Calculated properties

[r2SCAN+rVV10] Na2NbBr6 (R-3): minimum niobium–bromine bond distance d_min = 2.58 Å, minimum sodium–bromine bond distance d_min = 2.91 Å
[r2SCAN+rVV10] GdTeCl (P4/nmm): minimum gadolinium–chlorine bond distance d_min = 2.91 Å, minimum gadolinium–tellurium bond distance d_min = 3.19 Å